YKO2 (Fd-3m), gap: G0W0; the Bethe-Salpeter equation (on r2SCAN's bands); E_b^BSE (lowest singlet exciton) 0.624 eV; splitting between the lowest singlet and the lowest bright exciton 277 meV; splitting between the lowest singlet and the first non-dark singlet 13 meV; total oscillator strength density of the lowest-lying bright exciton 3.12 per nm³; oscillator strength f of the lowest-energy bright exciton, maximized over light polarization 3.1 per nm³; singlet–triplet energy gap ΔE_ST 40.8 meV
SnCaK2Cl6 (Fm-3m); the Bethe-Salpeter equation (on r2SCAN's bands); E_b^BSE (lowest singlet exciton) 0.856 eV; splitting between the lowest singlet and the lowest bright exciton 0.000 meV; total oscillator strength density of the lowest-lying bright exciton 5.61 per nm³; oscillator strength f of the lowest-energy bright exciton, maximized over light polarization 5.6 per nm³; singlet–triplet energy gap ΔE_ST 1051.9 meV
CaHfN6H12 (P-1); the Bethe-Salpeter equation (on r2SCAN's bands); E_b^BSE (lowest singlet exciton) 0.984 eV; splitting between the lowest singlet and the lowest bright exciton 0.000 meV; splitting between the lowest singlet and the first non-dark singlet 0.000 meV; total oscillator strength density of the lowest-lying bright exciton 0.09 per nm³; oscillator strength f of the lowest-energy bright exciton, maximized over light polarization 0.3 per nm³; singlet–triplet energy gap ΔE_ST 135.8 meV
PbSr2O3 (Cm); the Bethe-Salpeter equation (on r2SCAN's bands); E_b^BSE (lowest singlet exciton) 0.525 eV; splitting between the lowest singlet and the lowest bright exciton 0.000 meV; total oscillator strength density of the lowest-lying bright exciton 1.31 per nm³; oscillator strength f of the lowest-energy bright exciton, maximized over light polarization 3.9 per nm³; singlet–triplet energy gap ΔE_ST 224.8 meV